Calculated properties

HSE06 run on K₂CoCl₄ in P2₁/m finished: calculated lowest direct bandgap = 4.74 eV
HSE06 run on SrCuRuO₆ in C2 finished: calculated lowest direct bandgap = 1.07 eV
HSE06 run on C₃H₆BiN₉O in P2₁/c finished: calculated lowest direct bandgap = 3.75 eV, calculated Eg^SOC = 3.02 eV, calculated smallest direct gap including spin–orbit coupling (SOC) = 3.11 eV
HSE06 run on Pb₉O₄Br₁₀ in P4/n finished: calculated lowest direct bandgap = 3.71 eV, calculated Eg^SOC = 3.05 eV, calculated smallest direct gap including spin–orbit coupling (SOC) = 3.12 eV
r2SCAN run on Na₃B₇O₁₂ in P1̄ finished: calculated lowest direct bandgap = 5.62 eV
HSE06 run on Cs₂Sn₂O₃ in I2₁3 finished: calculated lowest direct bandgap = 2.16 eV, calculated Eg^SOC = 2.05 eV, calculated smallest direct gap including spin–orbit coupling (SOC) = 2.05 eV
HSE06 run on Y₃VO₆ in Cmc2₁ finished: calculated lowest direct bandgap = 3.19 eV
r2SCAN run on SrHf₄N₆ in Cmcm finished: calculated lowest direct bandgap = 0.88 eV, calculated Eg^SOC = 0.88 eV
HSE06 run on CuReF₆ in P1̄ finished: calculated lowest direct bandgap = 2.21 eV
HSE06 run on Cs₂CeSc₂S₆ in C2/m finished: calculated lowest direct bandgap = 2.57 eV, calculated Eg^SOC = 2.37 eV
HSE06 run on MgCoGe₂O₆ in P1̄ finished: calculated lowest direct bandgap = 3.34 eV
HSE06 run on Ba4Nb2O9 in P63/m finished: calculated lowest direct bandgap = 5.16 eV, calculated Eg^SOC = 5.16 eV
r²SCAN+U+rVV10 run on RbMnBr3 in P63/mmc finished: calculated lowest direct bandgap = 3.98 eV
HSE06 run on Rb₂HgTe in Fm3̄m finished: calculated lowest direct bandgap = 2.63 eV, calculated Eg^SOC = 2.28 eV, calculated smallest direct gap including spin–orbit coupling (SOC) = 2.28 eV
r²SCAN+rVV10 run on SrAl2As2 in R-3m finished: calculated lowest direct bandgap = 1.09 eV
HSE06 run on Cs2SnSeS2 in C2/m finished: calculated lowest direct bandgap = 3.22 eV, calculated Eg^SOC = 3.08 eV, calculated smallest direct gap including spin–orbit coupling (SOC) = 3.15 eV